First-principles data

Task: estimate the B2GP-PLYP-D3(BJ)//ωB97X-D3(BJ) result for MoS<sub>2</sub>⁻ formation by electron attachment to gas-phase MoOS<sub>2</sub> with loss of a neutral oxygen atom (remark: not checked against measurements).
Answer: thermochemical threshold energy at 0 K 3.88 eV

Task: estimate the LAK on r2SCAN geometries result for an O atom (bonded to 4 In at 2.09 to 2.31 Å) in amorphous indium zinc oxide with an atomic In:Zn ratio of 2:1 (undefected host, quenched structure no. 1) (remark: such values missed their lab check; a learned potential made the glass; the sign means little, as η is near 1).
Answer: quadrupole coupling C_Q of ¹⁷O 2.77 MHz

Q: What does r²SCAN give for an O atom (bonded to 2 In, 1 Ga and 1 Zn; 3.92 Å from the defect) at interstitial H (charge -1; as H on metal; nearest metals Zn at 1.7 Å, Zn at 1.7 Å, In at 2.8 Å, Ga at 3.0 Å and Zn at 3.4 Å) in amorphous phase of In-Ga-Zn-O with 1:1:4 cation stoichiometry (remark: not checked against measurements; a learned potential made the glass; usually not the lowest form at this charge; without the cell's charged background, about 0.2 eV higher per unit of positive charge; with the core hole its sign may differ)?
A: The initial-state O 1s binding-energy shift (relative to its element's mean in the defect-free film) is 0.13 eV and the initial-state O 1s binding-energy shift (relative to the same atom without the defect) is -0.15 eV.

Q: What does transition-state theory on rev-vdW-DF2//r2SCAN+rVV10 (no better than guessing on published processes) give for the initial uptake of bis(ethylcyclopentadienyl)ruthenium after the inhibitor butanal (100 Pa; a layer with a one-molecule gap in each cell wherever it stays) on clean Ru(0001) vs. amorphous HfO<sub>2</sub> with 6.7 OH/nm² (precursor pressure of 10 Pa) (remark: this method missed its lab check on sticking probabilities; first steps on ideal surfaces, not a film's selectivity; one patch of a glass that a learned potential made; this approach missed its lab check on selectivity; uptake on HfO2 is rough; uptake on Ru(0001) may be too high)?
A: The log10 of the uptake rate on Ru(0001) over that on HfO2 (150 °C) is 16.8, the log10 of the uptake rate on Ru(0001) over that on HfO2 (250 °C) is 13.8 and the log10 of the uptake rate on Ru(0001) over that on HfO2 (350 °C) is 11.7.